Computed values

diamond cubic silicon, substitutional Fe (FeSi), charge +1, spin 3/2, about Cs symmetry, nucleus: Si with 3 Si at 2.33 to 2.37 Å and 1 Fe at 2.36 Å, 2.36 Å from the atom with the most spin by HSE06 hybrid DFT (remark: not fully relaxed; may be spin-contaminated; not a gapped ground state in this method; sensitive to the k-mesh; the isotropic part lacks core polarization) -> weakest principal silicon-29 hyperfine coupling 7.81 MHz, ²⁹Si A-tensor principal component of second-largest magnitude 10.2 MHz, ²⁹Si HF tensor principal value Aii (largest in magnitude) 10.7 MHz